Relaxed structures from a DFT study of P on B's site at the As core of the 30° Shockley partial in BAs (F-43m)

They can include metastable forms and reference structures, such as a clean host or a free molecule. Learned potentials proposed many of the starting structures, and made any amorphous part.

The defect in the dipole's cell (As288B287P), relaxed in r2SCAN:
576
Lattice="18.0959 -16.6167 0.8433 17.1672 16.6167 -0.6945 0 0 13.5337" pbc="T T T"
As 10.561 7.956 -0.253
B 10.58 5.855 -0.21
B 12.539 8.638 -0.158
B 24.259 8.643 -0.213
As 14.544 5.178 -0.096
As 20.404 5.18 -0.088
B 16.496 5.868 -0.082
B 22.34 5.879 -0.137
As 16.471 7.94 -0.099
As 22.321 7.941 -0.148
B 18.425 8.627 -0.098
As 12.547 10.721 -0.144
As 18.426 10.698 -0.079
B 14.524 11.399 -0.084
B 20.377 11.385 -0.1
As 12.68 2.404 -0.028
As 18.522 2.414 -0.008
P 8.419 2.939 -0.035
B 14.616 3.105 -0.033
B 20.453 3.112 -0.04
As 14.569 13.474 -0.021
As 20.399 13.454 -0.049
B 16.543 14.168 0.001
As 16.673 -0.352 0.101
B 12.82 0.33 0.103
B 18.601 0.342 0.075
As 14.827 -3.121 0.206
B 22.656 -2.407 0.225
As 10.929 -0.398 0.18
B 10.951 -2.477 0.267
As 24.705 -5.852 0.378
B 9.051 -5.292 0.401
As 9.055 -3.269 0.399
As 26.686 -3.019 0.422
As 7.091 -5.93 0.495
B 26.68 -5.133 0.473
B 5.172 -2.475 0.603
As 5.213 -0.378 0.725
B 28.705 -2.376 0.773
B 3.329 0.349 0.806
As 34.766 -0.355 0.959
B 32.85 0.353 1.01
As 3.498 2.435 0.971
B 5.48 3.103 0.998
As 5.577 5.185 1.119
As 28.849 -0.295 1.151
B 29.108 3.186 1.29
As 29.134 5.236 1.318
B 7.565 5.868 1.333
B 25.252 5.916 1.442
As 25.24 7.964 1.449
B 9.567 8.661 1.4
As 27.177 2.524 1.484
As 11.608 5.168 1.532
As 23.324 5.196 1.541
B 23.363 3.13 1.584
As 17.482 5.177 1.621
B 13.558 5.875 1.578
B 19.426 5.869 1.605
As 19.402 7.936 1.59
As 13.531 7.95 1.552
B 15.493 8.635 1.589
B 21.347 8.626 1.556
As 15.498 10.709 1.609
As 21.345 10.689 1.572
B 17.46 11.396 1.623
As 8.115 -0.535 1.742
B 21.537 0.35 1.733
As 9.963 2.307 1.741
As 15.606 2.413 1.692
As 21.44 2.422 1.651
B 11.8 3.1 1.692
B 17.541 3.106 1.675
As 17.496 13.469 1.681
B 19.454 14.164 1.669
As 15.778 -14.173 1.844
B 17.731 -13.473 1.828
As 13.768 -0.364 1.827
As 19.606 -0.348 1.768
As 25.396 -0.294 1.753
B 15.695 0.341 1.788
As 17.786 -11.401 1.893
B 19.748 -10.711 1.906
As 19.771 -8.636 1.939
B 15.862 -7.943 1.94
As 15.85 -5.876 1.934
B 17.796 -5.183 1.922
As 17.756 -3.113 1.878
B 13.847 -2.435 1.899
B 19.699 -2.419 1.873
B 9.978 0.267 1.879
B 13.908 -10.697 1.951
As 13.916 -8.635 1.973
B 21.736 -7.947 1.981
As 21.733 -5.869 1.969
B 11.949 -5.213 1.995
B 23.697 -5.172 2.035
As 11.923 -3.149 1.963
As 23.666 -3.092 1.966
B 25.619 -2.358 2.022
As 25.686 -8.648 2.145
B 10.022 -7.975 2.076
As 10.016 -5.925 2.085
B 8.081 -2.549 2.081
As 27.677 -5.854 2.211
B 6.123 -5.246 2.211
As 6.138 -3.192 2.244
B 27.164 0.571 2.171
B 29.664 -5.193 2.379
As 29.704 -3.113 2.449
B 6.35 0.327 2.375
B 31.707 -2.44 2.522
As 2.377 -0.36 2.485
B 0.457 0.35 2.537
As 31.898 -0.355 2.688
As 6.591 2.394 2.663
B 30.022 0.349 2.77
As 30.072 2.454 2.921
B 28.164 5.926 3.032
B 8.661 3.008 3.138
B 26.205 3.289 3.136
As 8.602 5.125 3.054
As 26.205 5.293 3.13
As 10.561 7.951 3.127
B 10.572 5.855 3.167
B 22.347 5.877 3.246
As 22.324 7.939 3.235
B 12.535 8.64 3.225
B 24.268 8.631 3.17
As 12.545 10.724 3.243
As 24.326 2.459 3.279
B 20.461 3.11 3.344
As 14.552 5.178 3.295
As 20.41 5.179 3.295
B 16.5 5.871 3.306
As 16.474 7.942 3.286
B 18.428 8.631 3.286
As 18.432 10.702 3.303
B 14.521 11.401 3.303
B 20.386 11.391 3.282
As 20.419 13.463 3.329
B 24.362 0.369 3.393
As 12.733 2.406 3.396
As 18.531 2.415 3.379
B 14.653 3.105 3.39
As 14.562 13.476 3.37
B 16.535 14.168 3.39
As 18.682 -14.175 3.508
B 20.653 -13.477 3.521
As 16.694 -0.352 3.483
As 22.479 -0.336 3.463
B 12.776 0.327 3.516
B 18.625 0.344 3.456
B 14.837 -13.464 3.564
As 14.872 -11.395 3.621
As 20.722 -11.404 3.595
B 16.821 -10.704 3.597
As 16.837 -8.634 3.626
B 18.791 -7.944 3.628
As 18.782 -5.873 3.621
B 14.871 -5.189 3.629
B 20.736 -5.183 3.642
As 14.834 -3.122 3.591
As 20.695 -3.112 3.59
B 16.769 -2.423 3.561
B 22.642 -2.406 3.612
As 10.851 -0.433 3.604
B 22.703 -10.725 3.652
As 11.002 -8.647 3.742
As 22.726 -8.64 3.687
B 12.943 -7.95 3.678
As 12.933 -5.89 3.675
B 10.948 -2.482 3.672
B 24.699 -7.946 3.799
As 24.709 -5.851 3.763
B 9.029 -5.233 3.791
As 9.022 -3.165 3.794
As 26.701 -3.032 3.799
As 7.091 -5.929 3.88
B 26.687 -5.138 3.854
B 5.21 -2.469 3.977
B 27.227 0.567 3.995
B 28.733 -2.392 4.135
As 5.349 -0.381 4.074
B 3.415 0.345 4.158
As 3.564 2.432 4.337
As 34.741 -0.355 4.367
As 28.982 -0.319 4.411
B 32.82 0.351 4.422
B 5.58 3.107 4.38
As 5.601 5.185 4.503
B 29.125 3.196 4.638
As 27.208 2.516 4.713
As 29.139 5.241 4.691
B 7.588 5.847 4.689
B 9.567 8.661 4.78
As 9.654 2.349 4.934
As 11.574 5.163 4.902
As 23.321 5.198 4.934
B 25.25 5.918 4.854
As 13.522 7.942 4.932
As 25.239 7.965 4.852
B 21.345 8.623 4.94
As 25.525 -0.279 5.013
As 21.437 2.423 5.046
B 11.632 3.081 4.997
B 23.358 3.132 4.977
As 17.486 5.177 5.007
B 13.54 5.864 4.959
B 19.428 5.868 4.988
As 19.401 7.935 4.973
B 15.488 8.629 4.972
As 15.498 10.704 4.991
As 21.34 10.684 4.957
B 17.461 11.393 5.005
B 19.462 14.164 5.044
B 21.518 0.35 5.143
As 15.626 2.413 5.087
B 17.555 3.107 5.069
As 17.502 13.466 5.059
As 15.771 -14.173 5.234
B 17.728 -13.472 5.215
As 13.787 -0.365 5.196
As 19.596 -0.348 5.173
B 15.709 0.34 5.163
As 17.786 -11.4 5.277
B 13.911 -10.693 5.33
B 19.75 -10.708 5.289
As 19.773 -8.633 5.322
B 15.862 -7.941 5.324
As 15.85 -5.875 5.32
B 17.795 -5.183 5.306
As 11.93 -3.158 5.347
As 17.754 -3.113 5.265
As 23.68 -3.08 5.344
B 13.853 -2.437 5.28
B 19.697 -2.419 5.261
B 9.817 0.292 5.271
As 13.918 -8.633 5.356
B 10.023 -7.978 5.45
B 21.739 -7.946 5.363
As 21.738 -5.865 5.351
B 11.953 -5.219 5.379
B 23.704 -5.164 5.416
B 25.645 -2.345 5.386
As 25.696 -8.665 5.518
As 10.019 -5.93 5.451
B 8.047 -2.559 5.549
As 27.674 -5.854 5.597
B 6.115 -5.255 5.597
As 6.117 -3.205 5.642
B 29.657 -5.188 5.767
As 29.69 -3.102 5.844
As 2.409 -0.359 5.84
B 6.235 0.338 5.83
B 31.687 -2.434 5.914
As 8.039 -0.556 5.913
B 0.49 0.35 5.897
As 31.798 -0.342 6.101
As 6.529 2.401 6.114
B 29.849 0.383 6.192
As 30.019 2.466 6.308
As 8.575 5.135 6.444
B 28.171 5.913 6.414
B 8.57 3.029 6.503
B 26.267 3.119 6.508
As 26.24 5.202 6.507
B 10.556 5.85 6.548
As 10.554 7.948 6.507
B 22.341 5.878 6.632
As 22.321 7.939 6.62
B 12.53 8.634 6.606
B 24.259 8.641 6.554
As 12.545 10.718 6.622
B 24.514 0.381 6.741
As 12.645 2.402 6.729
As 24.35 2.442 6.655
B 14.596 3.106 6.742
B 20.458 3.112 6.733
As 14.537 5.177 6.672
As 20.406 5.18 6.681
B 16.492 5.867 6.687
As 16.469 7.939 6.669
B 18.423 8.626 6.669
As 18.425 10.697 6.688
B 14.522 11.398 6.681
B 20.377 11.384 6.666
As 14.567 13.473 6.745
As 20.399 13.455 6.715
As 22.562 -0.336 6.823
B 18.604 0.342 6.847
As 18.53 2.415 6.768
B 16.541 14.166 6.765
As 18.7 -14.175 6.876
B 14.806 -13.469 6.946
B 20.679 -13.478 6.885
B 16.764 -2.424 6.948
As 10.913 -0.388 6.944
As 16.677 -0.354 6.873
B 12.809 0.331 6.869
As 14.862 -11.398 7.003
As 20.729 -11.404 6.971
B 16.814 -10.705 6.978
B 22.708 -10.726 7.03
As 16.835 -8.634 7.008
B 18.789 -7.942 7.009
As 18.783 -5.871 7.003
B 14.866 -5.19 7.014
B 20.74 -5.179 7.023
As 14.829 -3.122 6.977
As 20.703 -3.106 6.971
B 10.944 -2.473 7.037
B 22.656 -2.406 6.992
As 10.996 -8.648 7.127
As 22.729 -8.64 7.067
B 12.94 -7.954 7.064
As 12.928 -5.894 7.062
As 24.708 -5.855 7.143
B 24.704 -7.954 7.173
B 9.052 -5.299 7.17
B 26.681 -5.132 7.239
As 9.054 -3.278 7.169
As 26.686 -3.019 7.189
As 7.091 -5.934 7.262
B 5.173 -2.472 7.363
B 28.706 -2.375 7.54
As 5.217 -0.37 7.484
B 3.331 0.352 7.57
As 34.763 -0.356 7.72
As 3.519 2.437 7.734
B 32.847 0.352 7.771
B 5.529 3.115 7.792
As 28.849 -0.295 7.917
As 5.581 5.193 7.896
B 29.107 3.186 8.056
As 29.134 5.235 8.085
B 7.57 5.853 8.078
B 25.253 5.916 8.209
As 25.24 7.964 8.216
B 9.563 8.658 8.161
As 9.639 2.362 8.303
As 27.177 2.524 8.251
As 11.566 5.168 8.28
As 23.325 5.196 8.309
B 13.533 5.865 8.341
As 13.518 7.943 8.316
B 21.345 8.623 8.323
As 21.341 10.684 8.339
As 21.445 2.422 8.421
B 11.607 3.09 8.372
B 17.531 3.105 8.444
B 23.366 3.13 8.353
As 17.477 5.176 8.388
B 19.423 5.866 8.372
As 19.399 7.934 8.357
B 15.484 8.629 8.355
As 15.492 10.704 8.375
B 17.455 11.392 8.389
As 17.491 13.465 8.446
B 19.448 14.159 8.431
As 8.084 -0.559 8.513
As 19.609 -0.349 8.537
As 25.397 -0.295 8.521
B 21.539 0.35 8.501
As 15.586 2.412 8.455
As 15.769 -14.172 8.598
B 17.716 -13.471 8.575
As 17.757 -3.114 8.646
B 19.701 -2.42 8.641
As 13.756 -0.361 8.592
B 9.9 0.31 8.6
B 15.687 0.341 8.555
As 17.782 -11.4 8.652
B 13.908 -10.698 8.717
B 19.744 -10.706 8.662
As 13.917 -8.637 8.74
As 19.769 -8.632 8.7
B 15.862 -7.943 8.707
B 21.734 -7.943 8.741
As 15.851 -5.877 8.702
As 21.733 -5.867 8.733
B 17.797 -5.183 8.688
As 11.916 -3.143 8.729
As 23.667 -3.092 8.732
B 13.842 -2.432 8.666
B 10.022 -7.976 8.845
B 11.947 -5.21 8.763
B 23.697 -5.171 8.798
B 8.065 -2.565 8.848
B 25.619 -2.358 8.789
As 25.689 -8.662 8.902
As 10.015 -5.926 8.855
B 27.165 0.571 8.939
As 27.676 -5.857 8.977
B 6.117 -5.254 8.975
As 6.125 -3.203 9.008
B 29.663 -5.195 9.145
As 29.703 -3.114 9.216
As 2.364 -0.364 9.242
B 6.321 0.315 9.155
B 31.706 -2.441 9.288
B 0.447 0.349 9.295
As 31.898 -0.355 9.452
B 30.022 0.349 9.536
As 6.496 2.388 9.486
As 30.072 2.453 9.686
As 8.566 5.136 9.824
B 28.166 5.925 9.799
B 8.53 3.03 9.886
B 26.207 3.289 9.905
As 26.207 5.293 9.898
B 10.55 5.848 9.933
As 10.551 7.947 9.892
B 24.267 8.631 9.937
As 24.329 2.459 10.048
B 22.347 5.877 10.013
As 22.323 7.939 10.002
B 12.527 8.635 9.992
As 12.541 10.721 10.009
B 20.378 11.383 10.048
As 12.623 2.4 10.114
As 18.528 2.415 10.141
B 14.581 3.103 10.125
B 20.46 3.109 10.109
As 14.53 5.175 10.054
As 20.409 5.179 10.062
B 16.487 5.865 10.07
As 16.467 7.937 10.051
B 18.422 8.625 10.052
As 18.426 10.696 10.07
B 14.518 11.398 10.07
As 14.56 13.475 10.136
As 20.406 13.453 10.095
As 18.649 -14.174 10.247
B 20.594 -13.471 10.246
As 16.69 -0.351 10.247
As 22.48 -0.336 10.23
B 18.622 0.343 10.222
B 24.363 0.369 10.16
B 16.534 14.167 10.156
B 14.836 -13.464 10.326
B 16.767 -2.423 10.327
As 10.813 -0.396 10.344
B 12.746 0.331 10.273
As 14.872 -11.396 10.386
As 20.703 -11.399 10.351
B 16.82 -10.705 10.361
B 22.682 -10.709 10.408
As 16.837 -8.635 10.391
As 22.716 -8.63 10.447
B 12.943 -7.95 10.445
B 18.79 -7.944 10.392
As 12.932 -5.889 10.44
As 18.782 -5.873 10.388
B 14.87 -5.189 10.395
B 20.736 -5.183 10.408
As 14.832 -3.121 10.356
As 20.696 -3.112 10.357
B 10.927 -2.46 10.423
B 22.643 -2.407 10.379
As 11.003 -8.647 10.51
As 24.708 -5.852 10.525
B 24.694 -7.947 10.552
As 7.088 -5.929 10.647
B 9.025 -5.23 10.56
B 26.686 -5.139 10.619
As 9.009 -3.161 10.563
As 26.701 -3.033 10.566
B 5.191 -2.488 10.739
As 5.307 -0.41 10.832
B 27.228 0.566 10.762
B 28.734 -2.393 10.901
B 3.382 0.341 10.915
As 34.739 -0.356 11.133
As 3.438 2.436 11.059
B 5.363 3.124 11.069
As 28.984 -0.319 11.178
B 32.818 0.351 11.188
As 5.547 5.193 11.256
B 29.129 3.195 11.407
B 7.549 5.859 11.441
As 27.211 2.515 11.482
As 29.141 5.24 11.459
B 9.561 8.656 11.548
B 25.25 5.919 11.621
As 25.239 7.966 11.619
As 9.644 2.329 11.665
B 23.358 3.132 11.743
As 11.566 5.165 11.666
As 23.321 5.198 11.701
B 13.536 5.861 11.727
As 13.52 7.941 11.699
As 19.399 7.934 11.738
B 15.486 8.628 11.738
B 21.344 8.623 11.706
As 21.339 10.684 11.724
As 25.526 -0.28 11.781
As 15.599 2.413 11.829
As 21.437 2.423 11.81
B 11.611 3.088 11.783
B 17.537 3.106 11.819
As 17.48 5.176 11.768
B 19.424 5.867 11.752
As 15.496 10.703 11.758
B 17.459 11.392 11.772
As 17.499 13.465 11.827
B 19.458 14.161 11.813
As 19.595 -0.349 11.938
B 15.7 0.341 11.921
B 21.518 0.35 11.909
As 15.767 -14.173 11.998
B 17.72 -13.473 11.976
As 17.78 -11.4 12.042
As 17.754 -3.114 12.031
B 13.847 -2.433 12.041
B 19.696 -2.42 12.027
As 13.776 -0.361 11.954
B 13.913 -10.694 12.097
B 19.742 -10.707 12.053
As 13.919 -8.634 12.123
As 19.769 -8.632 12.087
B 15.863 -7.942 12.091
B 21.735 -7.942 12.129
As 15.85 -5.876 12.086
As 21.736 -5.864 12.118
B 11.95 -5.212 12.138
B 17.796 -5.183 12.073
As 11.923 -3.147 12.102
As 23.68 -3.08 12.111
B 9.81 0.285 12.053
B 10.022 -7.976 12.216
As 10.017 -5.928 12.217
B 23.703 -5.165 12.181
B 25.645 -2.346 12.152
As 25.679 -8.653 12.281
B 8.037 -2.541 12.32
As 27.672 -5.855 12.364
B 6.113 -5.253 12.364
As 6.111 -3.203 12.409
B 29.656 -5.19 12.535
As 29.69 -3.103 12.612
As 2.401 -0.361 12.609
B 6.169 0.317 12.569
B 31.687 -2.434 12.681
As 8.014 -0.525 12.693
B 0.484 0.35 12.666
As 6.208 2.383 12.713
As 31.8 -0.342 12.87
B 29.851 0.383 12.96
As 30.024 2.466 13.078
As 8.568 5.273 13.201
B 28.171 5.913 13.181
B 26.268 3.119 13.275
As 26.241 5.202 13.273
As 24.349 2.442 13.421
B 24.513 0.381 13.507
As 18.68 -14.175 13.647
As 22.561 -0.337 13.59
B 14.814 -13.47 13.718
B 20.64 -13.478 13.653
As 20.713 -11.405 13.74
B 16.817 -10.708 13.748
As 20.702 -3.107 13.738
B 16.762 -2.423 13.711
As 14.864 -11.399 13.772
B 22.689 -10.721 13.798
As 16.836 -8.636 13.776
As 22.72 -8.638 13.835
B 12.94 -7.953 13.828
B 18.79 -7.944 13.778
As 12.927 -5.89 13.824
As 18.784 -5.872 13.771
B 14.866 -5.189 13.779
B 20.74 -5.18 13.792
As 10.997 -8.648 13.893
B 24.695 -7.95 13.943
